Computed values

- rock salt GeC [Fm$\bar{3}$m]: PBEsol cell volume per atom 10 Å3/atom
- ZrPb$_3$O$_5$ [I4/mcm], pressurized to 3 GPa: SevenNet-l3i5 (machine-learned potential) cell volume per atom 16 Å3/atom